Q: What does r2SCAN+rVV10 give for Na3As(0001) with a Nb(110) overlayer?
A: The shortest distance across is 2.61 Å and the interface dipole is 2.64 eV.

Q: What does r2SCAN+rVV10 give for Imm2 Cu2GeTe3(010) on C2/c SrSiO3(100), fit 2?
A: The shortest distance across is 1.92 Å and the interface dipole is 1.44 eV.

Task: estimate the r2SCAN+rVV10 result for ScAlO3(100) with an Ag(110) overlayer.
Answer: shortest distance across 2.26 Å and interface dipole 0.156 eV

Task: estimate the r2SCAN+rVV10 result for P63/mmc NiSb(0001) on P63/mmc BN(0001), fit 2.
Answer: shortest distance across 3.57 Å and interface dipole 0.395 eV

Task: estimate the r2SCAN+rVV10 result for AgYTe2(001) with a TaB(010) overlayer.
Answer: shortest distance across 2.80 Å and interface dipole 0.531 eV

Q: What does r2SCAN+rVV10 give for Ba3As2O8(0001) with a Ti(0001) overlayer?
A: The shortest distance across is 2.17 Å and the interface dipole is 4.76 eV.

Q: What does r2SCAN+rVV10 give for Fm-3m Pt(111) on P-3m1 La2O2Se(0001), fit 3?
A: The shortest distance across is 2.10 Å and the interface dipole is 1.95 eV.

Q: What does r2SCAN+rVV10 give for Fm-3m Ag(110) on Cmcm NaAlF4(010)?
A: The shortest distance across is 2.70 Å and the interface dipole is 0.934 eV.

Q: What does r2SCAN+rVV10 give for cubic C(110) with a RbCaF3(110) overlayer?
A: The shortest distance across is 1.47 Å.

Q: What does r2SCAN+rVV10 give for Ba2ZrS4(001) with a Ta(100) overlayer?
A: The shortest distance across is 2.44 Å and the interface dipole is 1.47 eV.

Q: What does r2SCAN+rVV10 give for SiC2N4(100) with a FeF2(110) overlayer?
A: The shortest distance across is 1.63 Å and the interface dipole is -1.18 eV.

Q: What does r2SCAN+rVV10 give for BaTe3(100) with an Au(111) overlayer?
A: The shortest distance across is 2.66 Å and the interface dipole is 0.423 eV.